| Crystal | Symmetry | Method | Result |
|---|---|---|---|
| Sc-Ag-Ga compound Sc₃AgGa₁₂ | P4/mmm | r2SCAN meta-GGA | Ga 4p orbital occupancy per atom 2.1; gallium 4p band centre (filled states only, Fermi level at zero) -4.04 eV |
| Y2NiRu3 | R-3m | r2SCAN meta-GGA | C11 253 GPa; C12 170 GPa; C13 104 GPa; C33 246 GPa; C44 51.9 GPa; C14 8.5 GPa |
| cerium cobalt phosphide CeCo₂P₂ | I4/mmm | r2SCAN meta-GGA | absorptance averaged over the solar spectrum in the opaque limit 46 %; visible light transmission (VLT) through a 10 nm film 21 %; hyperbolic spectral bandwidth Δ(ħω) 0.00 eV; mean ε2 over 800–2500 nm (interband only, no Drude term) 33 |
| Ca-Y-Au compound CaYAu₃ | Cmcm | r2SCAN meta-GGA | avg. Bader vol. (Ca) 14.0 Å^3; avg. Bader vol. (Y) 16.1 Å^3; avg. Bader vol. (Au) 28.6 Å^3 |